First-principles data

compound & space group & case & method & result \\
\hline
Tl2TaNb2S6 & R32 & - & r2SCAN+rVV10 & magnetization M 0.00 Bohr magnetons per atom \\
ordered Mg$_{0.5}$Cd$_{0.5}$Sb & #14 & temperature: 600, bands: hse06, carriers: electrons, doping: 19 & AMSET without the carriers' screening of phonons (r2SCAN's bands fitted to HSE06's, with spin-orbit coupling) & n-type Seebeck coefficient S (10¹⁹ cm⁻³, 600 K, AMSET) -364 μV K⁻¹; AMSET-calculated power factor (PF) at 600 K, maximised over electron concentration 50.4 μW/(cm K²); (S²σ)_max along the best-performing axis (n-type, T = 600 K, AMSET) 62.9 μW/(cm K²); best-to-worst-axis S²σ ratio at 600 K from AMSET, at the electron concentration that maximizes the best-axis S²σ 1.8; maximum n-type thermoelectric figure of merit at 600 K for an assumed κ$_{L}$ 1.48 \\
YAgCu4O8 & I-4 & - & HSE06 hybrid DFT & computed band gap 1.26 eV \\
AuCd-type MoIr & - & (011) face & r2SCAN meta-GGA & work function 4.63 eV \\
CaPb$_{4}$Se$_{5}$ & #139 & (114) face & r2SCAN+rVV10 & surface energy per unit area 0.44 J/m2 \\
AgGaGeSiP$_{4}$ & #82 & - & r2SCAN meta-GGA & mass density 4.16 g/cm³; E$_{hull}$ (compound itself excluded from the hull) 15 meV per atom; cohesive energy E$_{c}$ 3.67 eV/atom \\
Y$_{8}$CoAl$_{7}$W$_{8}$O$_{48}$ & #1 & - & HSE06 hybrid DFT & computed band gap 4.07 eV \\
Ta$_{4}$CN & #164 & - & r2SCAN, intrinsic part, bands filled at 300 K & r2SCAN SHC -703 ħ/e S/cm; r²SCAN intrinsic SHC for a spin current polarized along its flow direction 42 ħ/e S/cm \\
Ba$_{4}$C$_{4}$Bi & #122 & - & a learned potential, on a structure that the potential relaxed and DFT didn't & equilibrium volume V$_{0}$ from ML force field relaxation only (no DFT relaxation) 26.65 Å³ per atom; MLIP formation energy (MLIP-relaxed structure, no DFT relaxation) -0.359 eV/atom; machine-learned force field energy above the hull of competing phases (MLFF-optimised geometry, not optimised by DFT) 61 meV per atom \\
Mg$_{3}$InO$_{4}$ & #221 & - & r2SCAN meta-GGA & minimum plasma energy over polarizations 3.69 eV; principal plasma energy ratio ħω_p,mid/ħω_p,max 1; solar-weighted absorptance of a planar surface 57 %; T$_{vis}$ (daylight, 10 nm thick film) 87 %; localised surface plasmon Q factor (−ε$_{1}$/ε$_{2}$) for 633 nm light 0.54; reflectance R at λ = 633 nm 36 % \\
BiInWO$_{6}$ & #33 & - & r2SCAN meta-GGA & mean atomic volume 13.2 Å³ per atom \\
NbMo$_{4}$N$_{3}$ & #12 & - & DFT (PBEsol) & ω$_{log}$ 19.1 meV; London magnetic penetration depth of the defect-free crystal 78 nm; clean-limit coherence length 9 nm; spread of SC gap Δ(k) over the FS 37 %; product λ⟨ω²⟩ of EPC constant and mean square phonon frequency 1061 meV² \\